Simulation summary

* OH-terminated α-cristobalite SiO2(101) with 4.9 single Si-OH groups per nm², band of the antisymmetric Hf-Cl stretch of Cl bonded to Hf (one mode per cell) at the reacting site before the step O-HfCl3* + H2Se → O-HfCl2(SeH)* + HCl (earlier: HfCl4 binds at O-H and loses Cl as HCl), 1.6 nm² supercell: r2SCAN+rVV10 average bond length for the stretching mode 2.367 Å, Cartesian interatomic force constant along the bond 12.0 eV/Å²